Calculated properties

r²SCAN+rVV10 run on Cs6AlSb3 (P21/m) finished: Al–Sb nearest-neighbor distance = 2.62 angstrom, closest Cs–Cs contact distance = 3.77 angstrom, Cs–Sb nearest-neighbor distance = 3.79 angstrom
r²SCAN+rVV10 run on C14H24N2O16S2 (No. 2) finished: H–O nearest-neighbor distance = 0.98 angstrom, H–N nearest-neighbor distance = 1.04 angstrom, C–H nearest-neighbor distance = 1.08 angstrom, C–O nearest-neighbor distance = 1.24 angstrom, closest C–C contact distance = 1.38 angstrom, O–S nearest-neighbor distance = 1.45 angstrom
r2SCAN run on Ni3LiGe (No. 63) finished: Li–Ni nearest-neighbor distance = 2.42 angstrom, Ni–Ge nearest-neighbor distance = 2.42 angstrom
r2SCAN run on Sn2AuFr (No. 63) finished: Au–Sn nearest-neighbor distance = 2.84 angstrom, Fr–Sn nearest-neighbor distance = 3.95 angstrom
r2SCAN run on W2NbTaB4 (No. 25) finished: closest B–B contact distance = 1.87 angstrom, W–B nearest-neighbor distance = 2.35 angstrom, Ta–B nearest-neighbor distance = 2.36 angstrom, Nb–B nearest-neighbor distance = 2.37 angstrom
r2SCAN run on K3LaP2O8 (No. 11) finished: P–O nearest-neighbor distance = 1.52 angstrom, La–O nearest-neighbor distance = 2.39 angstrom, K–O nearest-neighbor distance = 2.68 angstrom
r2SCAN run on Zn2IrBa (No. 63) finished: Ir–Zn nearest-neighbor distance = 2.56 angstrom, Ba–Ir nearest-neighbor distance = 3.10 angstrom
r2SCAN run on LaPt3Ge (P4mm) finished: Pt–Ge nearest-neighbor distance = 2.39 angstrom, La–Pt nearest-neighbor distance = 3.03 angstrom
r2SCAN run on Fe2ScB6 (No. 71) finished: closest B–B contact distance = 1.69 angstrom, Fe–B nearest-neighbor distance = 2.01 angstrom, Sc–B nearest-neighbor distance = 2.61 angstrom
r2SCAN run on Ir2FeW (No. 139) finished: Fe–Ir nearest-neighbor distance = 2.69 angstrom, W–Ir nearest-neighbor distance = 2.69 angstrom
r²SCAN+rVV10 run on K2BiAlTe4 (I-42m) finished: Al–Te nearest-neighbor distance = 2.66 angstrom, Bi–Te nearest-neighbor distance = 3.03 angstrom, K–Te nearest-neighbor distance = 3.54 angstrom
r²SCAN+rVV10 run on La6SiS3Cl2 (C2/m) finished: La–S nearest-neighbor distance = 2.88 angstrom, La–Si nearest-neighbor distance = 2.98 angstrom, La–Cl nearest-neighbor distance = 3.05 angstrom
r²SCAN+rVV10 run on AsOF (No. 4) finished: As–F nearest-neighbor distance = 1.77 angstrom, As–O nearest-neighbor distance = 1.78 angstrom
r2SCAN run on W6AlGe (Pm-3) finished: closest W–W contact distance = 2.48 angstrom, W–Al nearest-neighbor distance = 2.78 angstrom, W–Ge nearest-neighbor distance = 2.78 angstrom
r²SCAN+rVV10 run on C15H18N2O (No. 1) finished: H–N nearest-neighbor distance = 1.01 angstrom, C–H nearest-neighbor distance = 1.08 angstrom, C–N nearest-neighbor distance = 1.36 angstrom, closest C–C contact distance = 1.38 angstrom, C–O nearest-neighbor distance = 1.44 angstrom
r²SCAN+rVV10 run on La6Ga2ON (Fm-3m) finished: La–N nearest-neighbor distance = 2.49 angstrom, La–O nearest-neighbor distance = 2.53 angstrom, La–Ga nearest-neighbor distance = 3.55 angstrom